ReCsF6 (space group P-1) by HSE06 -> calculated Eg^dir 1.99 eV
IrFePr2O6 (space group P21/c) by r²SCAN (remark: 4f levels left out) -> calculated Eg^dir 0.89 eV
Cu2PdBr6 (space group P-3) by HSE06 -> calculated Eg^dir 1.30 eV
DyRbO2 (space group R-3m) by HSE06 (remark: 4f levels left out) -> calculated Eg^dir 5.23 eV